Simulation summary

Cs2CdGeBr6 (P4mm) by DFT-HSE06 -> calculated least direct gap 2.91 eV
Mg2Si (Fm-3m) by HSEsol -> calculated least direct gap 2.56 eV, density 2.03 g/cm³, energy above competing phases -58 meV/atom [measured: smallest direct gap 2.1 eV (fluorite, Γ15 to Γ1 transition, from optical spectra), density 1.998 g/cm³ (antifluorite)]
Y2InGe2 (P4/mbm) by DFT-PBE -> density 6.28 g/cm³, energy above competing phases 7 meV/atom, cohesive energy 4.36 eV/atom, states at Fermi level 0.47 per eV per atom
EuSiF6 (P42/mcm) by r2SCAN+rVV10 -> formation energy -3.76 eV/atom
Ni2LaB6 (Immm, #71) by DFT-r2SCAN -> shear modulus 138 GPa, Young's modulus 340 GPa
SrMgF4 (Cmc21) by r2SCAN+rVV10 -> density 3.98 g/cm³, energy above competing phases 16 meV/atom, cohesive energy 5.28 eV/atom [measured: SrMgF4 (Cmcm): density 3.9 g/cm³ (X-ray density, X-ray powder diffraction)]
Mn2GeTe3 (P63/mmc, #194) by r2SCAN+rVV10 -> magnetic moment 0.00 μB/atom
BiAu2K (P4/nmm, #129) by r2SCAN+rVV10 -> volume 28.1 Å³/atom